Simulation summary

ordered Co2Si0.5Ge0.5 (Imma, No. 74) by PBEsol => volume 11.4 Å³/atom
Zn3Rh6NbHf2 (Immm, No. 71), under uniaxial strain of -2.25% in the [010] direction by r2SCAN => lattice constant a 4.433 Å, lattice constant b 6.055 Å, lattice constant c 13.30 Å, density 11.76 g/cm³, mean distance to the nearest neighbour 2.664 Å, shortest distance from Rh to its first shell of neighbours 2.647 Å
AlSeI (C2/m, No. 12) by HSE06+D3 (remark: without LO-TO splitting) => top optical phonon 441 cm-1
Ta2WNb2 (I4mm) by PET-OMat-S (machine-learned potential) => elastic constant C44 21.86 GPa, Poisson's ratio (Hill average) 0.426, longitudinal speed of sound in a polycrystal 4.157 km/s, transverse speed of sound in a polycrystal 1.490 km/s, elastic Debye temperature 193.0 K